First-principles data

- alpha-PbO2-type GeO2 (space group Pbcn), P_Ge center, sublattice concentration 1/8: HSE (remark: doubtful: it includes the strain energy of another functional's geometry) substitution energy 2.29 eV
- ZrNbCN (space group Pmm2), O substituting for N (next to 4 Nb and 2 Zr), 1 in 8: GGA-PBEsol substitution energy -1.54 eV
- A15-type V3Ge, Re_V center, sublattice concentration 1/24: HSE substitution energy -0.54 eV
- rhombohedral Nb7Pt (space group R-3m), Pd_Pt center, sublattice concentration 1/4: r²SCAN substitution energy 1.06 eV
- Pt5PbSi (space group P4/mmm), As substituting for Si, 1 in 4: GGA-PBEsol substitution energy 1.79 eV
- YB6 (space group Pm-3m), W substituting for Y, 1 in 4: SevenNet-l3i5 (machine-learned potential) substitution energy 6.42 eV
- monoclinic ScGe2 (space group C2/c), Al_Ge center (site 2 of 3), sublattice concentration 1/32: r²SCAN substitution energy 0.15 eV
- orthorhombic Rh4CuAl3 (space group Pmmm), Co_Rh center (next to 8 Al and 6 Rh), sublattice concentration 1/16: r²SCAN substitution energy 1.45 eV
- tetragonal LaRu2In2B (space group P4/mmm), P_B center, sublattice concentration 1/4: HSE (remark: doubtful: it includes the strain energy of another functional's geometry) substitution energy -1.08 eV
- In7AlP4As4 (space group Cm), Sb substituting for P (site 2 of 4), 1 in 12: GGA-PBEsol substitution energy 0.51 eV
- Ca2CoC2N2 (space group C2/c), Ni substituting for Co, 1 in 4: r²SCAN substitution energy 0.26 eV
- Pd2BiO4 (space group P-1), Pb substituting for Pd (site 3 of 4), 1 in 8: HSE substitution energy 0.09 eV